AlB5As6 [Pm]
functional: GFN1-xTB (tight binding)
lowest optical phonon at the zone centre (negative if imaginary): -61.52 cm⁻¹

MgTe [P63mc], +3% uniaxial strain parallel to [11-20]
functional: PBEsol
lowest optical phonon at the zone centre (negative if imaginary): 27.96 cm⁻¹
mean electronic relative permittivity: 5.600

HfO2 [Pa-3]
functional: PBE
lowest optical phonon at the zone centre (negative if imaginary): -126.3 cm⁻¹

Pb3NP [Pm-3m]
functional: PBEsol
lowest optical phonon at the zone centre (negative if imaginary): -220.5 cm⁻¹

hexagonal diamond Si, +1% uniaxial strain parallel to [1-100]
functional: SCC-DFTB (tight binding)
lowest optical phonon at the zone centre (negative if imaginary): 125.1 cm⁻¹

rock salt ScN [Fm-3m], biaxially strained by +1.5% in the (001) plane
functional: SevenNet-0 (machine-learned potential)
lowest optical phonon at the zone centre (negative if imaginary): 190.8 cm⁻¹

MgZnTe2 [P3m1]
functional: PBE
lowest optical phonon at the zone centre (negative if imaginary): 39.80 cm⁻¹

Li6CuZn [P-6m2]
functional: PET-OMAD-S (machine-learned potential)
lowest optical phonon at the zone centre (negative if imaginary): 69.38 cm⁻¹

Li3Cd [Fm-3m], at the lattice parameters of Li3Pt
functional: LDA
lowest optical phonon at the zone centre (negative if imaginary): 294.0 cm⁻¹

ScTa [P4/mmm]
functional: PBEsol
lowest optical phonon at the zone centre (negative if imaginary): 69.58 cm⁻¹

1T-HfS2 [P-3m1]
functional: PET-OMAD-S+D3(BJ) (machine-learned potential)
lowest optical phonon at the zone centre (negative if imaginary): 154.4 cm⁻¹

CsAu3Se2 [P-3m1]
functional: PBE
lowest optical phonon at the zone centre (negative if imaginary): 25.53 cm⁻¹